DFT results

compound  system  functional  remark  surface segregation energy from a substitutional site in bulk Ir, solute left at its as-cleaved site (negative if bound) [eV]
P segregated at the Σ5 (210)[001] symmetric tilt grain boundary in fcc Ir  0.83 nm² per solute atom  r2SCAN meta-GGA  not checked against measurements; the fracture surfaces are metastable  -3.70